Computed values

With HISS, we obtain for a-In-Ga-O (In:Ga = 1:5) containing an F_i defect (at a site where it rests at charge -1 as a fluoride ion, with F bonded to Ga at 1.87 Å, Ga at 2.16 Å, Fermi level at the conduction band minimum, against ½F2) (remark: a learned potential made the glass; not checked against measurements; one site in one model) an E_f (q = -1) of -3.78 eV.

Calculations on amorphous indium gallium zinc oxide (In:Ga:Zn = 1:2:1 in atomic ratio) with interstitial oxygen (at a site where it rests at charge 0 as a peroxide ion, with O bonded to Ga at 1.97 Å, Zn at 2.06 Å, and O bonded to In at 2.15 Å, In at 2.16 Å, Fermi level at the conduction band minimum, against ½O2) with HISS (remark: a learned potential made the glass; not checked against measurements, and a related check on crystals missed; one site in one model) yield an E_f (q = 0) of 0.57 eV and an E_f (q = -2) of -1.82 eV.

With r2SCAN, we obtain for N on O's site in amorphous In-Ga oxide (In:Ga = 2:1) (mean over sites, Fermi level at the conduction band minimum, against ½N2 and ½O2) (remark: a learned potential made the glass; not checked against measurements, and a related check on crystals missed) an E_f (q = +1) of 5.15 eV and an E_f (q = -1) of 4.34 eV.

Calculations on cyclo[CH(SiCl)CHCHCHCH] adsorbed on Si-terminated ZrSi2(021) (axes c < a < b) with rev-vdW-DF2 (remark: this method missed its lab check) yield a formation energy relative to HCl(g), SiH4(g), CH4(g) and H2(g) of 3.89 eV.

With HSE06 (relaxed in HSE06), we obtain for interstitial F in amorphous In2O3 (at a site where it rests at charge -1 as a fluoride ion, with F bonded to In at 2.13 Å, In at 2.24 Å, In at 2.63 Å, Fermi level at the conduction band minimum, against ½F2) (remark: a learned potential made the glass; not checked against measurements; one site in one model) an E_f (q = -1) of -3.26 eV.

Calculations on a substitutional chlorine impurity (Cl_O) in amorphous In-Ga-Zn-O of composition In:Ga:Zn = 2:1:2 (at an O site originally bonded to Zn at 1.88 Å, Ga at 2.07 Å, In at 2.16 Å, In at 2.34 Å, Fermi level at the conduction band minimum, against ½Cl2 and ½O2) with r2SCAN (remark: a learned potential made the glass; not checked against measurements; one site in one model; in a larger cell the conduction band may take its electrons) yield an E_f (q = -1) of 3.46 eV.

With RPBE//rev-vdW-DF2, we obtain for Al(C2H5)3Cl adsorbed on θ-CuAl2(001) with Al termination (remark: the same calculation in rev-vdW-DF2 missed its lab check) an E_f (vs. Al(s), CH4(g), HCl(g), H2(g)) of 3.50 eV.

With HSE06, we obtain for near-interface H interstitial in the m-ZrO2(001)/a-SiO2 stack (6.3 Å into the amorphous SiO2 from interface 1, bonded to 1 O at charge +1, bonded to 1 Si at charge -1, Fermi level at the VBM of monoclinic ZrO2, against H2 molecules) (remark: one site in one model; not checked against measurements) an E_f (q = +1) of -2.29 eV and an E_f (q = 0) of 2.31 eV.

With RPBE//rev-vdW-DF2, we obtain for dmap adsorbed on Ni/Si-terminated NiSi(111) precovered with 10.4 O per nm² (1.16 nm² cell, dmap: 1-dimethylamino-2-propoxide) (remark: the same calculation in rev-vdW-DF2 missed its lab check on clean surfaces; the surface itself rearranges; the layer rearranges into a lower form than its reference; the layer has a lower arrangement that the search missed; the search may have missed a lower arrangement of the layer; may include a further rebuilding of the surface) a formation energy relative to CH4(g), H2O(g), NH3(g) and H2(g) of 4.98 eV and a change in adsorption energy relative to the clean surface (positive = weaker binding) of 0.05 eV.

With RPBE//rev-vdW-DF2, we obtain for CH3C(C)CH on Ru(0001) with 9.8 preadsorbed O atoms per nm² (1.02 nm² cell) (remark: the same calculation in rev-vdW-DF2 missed its lab check on clean surfaces) a formation energy relative to CH4(g) and H2(g) of 5.45 eV and a change in adsorption energy relative to the clean surface (positive = weaker binding) of 1.15 eV.

Calculations on the Rh(CH3)F5 adsorbate on the Al/Rh-terminated RhAl(110) facet with RPBE//rev-vdW-DF2 (remark: the same calculation in rev-vdW-DF2 missed its lab check; some starts fell apart, so it may be short-lived) yield an E_f (vs. Rh(s), CH4(g), HF(g), H2(g)) of 2.29 eV.

With rev-vdW-DF2, we obtain for SiF2I on δ-Ni2Si(100), Ni-terminated, in the b < a < c axis setting (remark: this method missed its lab check; a bond is so stretched that an adsorbate may be little more than its pieces) a formation energy relative to HF(g), SiH4(g), HI(g) and H2(g) of -5.19 eV.